{"compound": "the reaction 2 IrSi(s) + Si2Cl6(g) → 1/2 Ir4Si5(s) + 3/2 SiCl4(g)", "method": "RPBE//rev-vdW-DF2", "remark": "not checked against measurements", "electronic energy change of the reaction, ΔE [eV]": -0.38, "reaction free energy ΔG(T = 200 °C, pi = 1 bar for each gas) [eV]": -0.59, "reaction free energy ΔG(T = 300 °C, pi = 1 bar for each gas) [eV]": -0.63, "reaction free energy ΔG(T = 400 °C, pi = 1 bar for each gas) [eV]": -0.67}